Within r2SCAN meta-GGA, the Pd3Si-terminated Fe2P-type Pd2Si(0001) / 7.4 O atoms per nm² / Pd3Si2-terminated Fe2P-type Pd2Si(0001) junction (listed from the bottom up, close-packed rows parallel, the two leads aligned) (remark: an idealized interface; a lower structure may exist) is found to have a mean Bader charge of the interlayer's O atoms of -1.67 e, a shortest O-Si distance of 1.60 Å and a shortest O-Pd distance of 2.47 Å.